Calculated properties

r2SCAN+rVV10 run on Ta0.45Sc0.31Zr0.24O2.07 glass (remark: a learned potential made the glass) finished: dens. = 6.454 g cm⁻³, Young's modulus (Y) = 116 GPa, mean cation coordination number = 6.11, bond length averaged over all bonds = 2.066 Å, energy of formation from the elements = -3.40 eV atom⁻¹
r2SCAN+rVV10 run on Hf0.7Ti0.23Si0.07Ox glass (remark: a learned potential made the glass) finished: dens. = 7.767 g cm⁻³, Young's modulus (Y) = 131 GPa, mean cation coordination number = 6.05, bond length averaged over all bonds = 2.049 Å, energy of formation from the elements = -3.57 eV atom⁻¹
a learned potential run on Al0.55Ta0.31Si0.14O1.88 glass finished: dens. = 4.468 g cm⁻³, number of atoms per unit volume = 73.84 atoms/nm³, mean cation coordination number = 4.652
r2SCAN+rVV10 run on Ta0.7Ti0.19Si0.11O2.35 glass (remark: a learned potential made the glass) finished: dens. = 6.318 g cm⁻³, Young's modulus (Y) = 78.2 GPa, mean cation coordination number = 5.29, bond length averaged over all bonds = 1.910 Å, energy of formation from the elements = -3.05 eV atom⁻¹
r²SCAN run on glassy Fe0.8B0.12Si0.08 (remark: a learned potential made the glass) finished: dens. = 7.202 g cm⁻³, mean coordination = 12.3, bond length averaged over all bonds = 2.513 Å, energy of formation from the elements = 0.000632 eV atom⁻¹
a learned potential run on Al0.5La0.36Ta0.14O1.64 glass finished: dens. = 5.221 g cm⁻³, number of atoms per unit volume = 72.15 atoms/nm³, mean cation coordination number = 5.58
r2SCAN+rVV10 run on silicon yttrium oxynitride glass (Si0.61Y0.39O1.381N0.283) (remark: a learned potential made the glass) finished: dens. = 3.734 g cm⁻³, Young's modulus (Y) = 105 GPa, mean cation coordination number = 4.99, bond length averaged over all bonds = 2.004 Å, energy of formation from the elements = -2.97 eV atom⁻¹
r2SCAN+rVV10 run on Pb0.5Si0.26La0.14W0.1O1.53 glass (remark: a learned potential made the glass) finished: dens. = 6.714 g cm⁻³, Young's modulus (Y) = 39.8 GPa, mean cation coordination number = 5.03, bond length averaged over all bonds = 2.239 Å, energy of formation from the elements = -2.35 eV atom⁻¹
r2SCAN+rVV10 run on amorphous Si77Y18Ca5 oxynitride with 43% N (remark: a learned potential made the glass) finished: dens. = 3.194 g cm⁻³, Young's modulus (Y) = 119 GPa, mean cation coordination number = 4.47, bond length averaged over all bonds = 1.899 Å, energy of formation from the elements = -2.27 eV atom⁻¹
r2SCAN+rVV10 run on Si0.67B0.28Ba0.05O1.81 glass (remark: a learned potential made the glass) finished: dens. = 2.336 g cm⁻³, Young's modulus (Y) = 51.1 GPa, mean cation coordination number = 3.87, bond length averaged over all bonds = 1.683 Å, energy of formation from the elements = -2.87 eV atom⁻¹
r2SCAN+rVV10 run on amorphous Sb49Te32S19 (remark: a learned potential made the glass) finished: dens. = 5.475 g cm⁻³, Young's modulus (Y) = 22.9 GPa, mean coordination = 2.67, bond length averaged over all bonds = 2.784 Å, energy of formation from the elements = -0.0419 eV atom⁻¹
r2SCAN+rVV10 run on Te0.29Ge0.28Se0.26Si0.17 glass (remark: a learned potential made the glass) finished: dens. = 4.529 g cm⁻³, Young's modulus (Y) = 23.3 GPa, mean coordination = 2.87, bond length averaged over all bonds = 2.514 Å, energy of formation from the elements = -0.0897 eV atom⁻¹
r2SCAN+rVV10 run on Zr0.74Si0.26Ox glass (remark: a learned potential made the glass) finished: dens. = 4.602 g cm⁻³, Young's modulus (Y) = 105 GPa, mean cation coordination number = 5.74, bond length averaged over all bonds = 2.041 Å, energy of formation from the elements = -3.45 eV atom⁻¹
r2SCAN+rVV10 run on Te0.4Se0.37Ge0.23 glass (remark: a learned potential made the glass) finished: dens. = 4.847 g cm⁻³, Young's modulus (Y) = 15.8 GPa, mean coordination = 2.51, bond length averaged over all bonds = 2.530 Å, energy of formation from the elements = -0.0654 eV atom⁻¹
r2SCAN+rVV10 run on amorphous Si63Al37 oxynitride with 48% N (remark: a learned potential made the glass) finished: dens. = 2.932 g cm⁻³, Young's modulus (Y) = 179 GPa, mean cation coordination number = 4.14, bond length averaged over all bonds = 1.756 Å, energy of formation from the elements = -2.06 eV atom⁻¹
r2SCAN+rVV10 run on amorphous Si72Al28 oxide (remark: a learned potential made the glass) finished: dens. = 2.383 g cm⁻³, Young's modulus (Y) = 74.7 GPa, mean cation coordination number = 4.03, bond length averaged over all bonds = 1.659 Å, energy of formation from the elements = -3.00 eV atom⁻¹